Simulation summary

Crystal  System  Theory  Remark  Average Zn 2p binding-energy shift in the initial-state approximation, referenced to the mean of the zinc atoms inside the amorphous InGa3Zn2O8 [eV]  Minimum Zn 2p binding-energy shift in the initial-state approximation, referenced to the mean line inside the amorphous InGa3Zn2O8 layer [eV]  Upper end of the range of initial-state Zn 2p binding-energy shifts from the average line inside the a-InGa3Zn2O8 [eV]
amorphous Al2O3 on amorphous InGa3Zn2O8  model's 2 Zn atoms bonded to three O in the amorphous InGa3Zn2O8 in a stack  PBEsol on HSE06 geometries  atoms' shifts narrowly missed their lab check; one small model of the interface  0.41  0.20  0.63